Calculated properties

compound  space group  theory  magnetic moment per atom [μ_B/atom]
SrCaTi2O6  Cmcm  r2SCAN  0.00
LaSbTe3  P2/c  r²SCAN+rVV10  0.00
Zr2Co12P7  P-6  r2SCAN  0.35
IrV2O5  C2/c  r²SCAN+U  0.38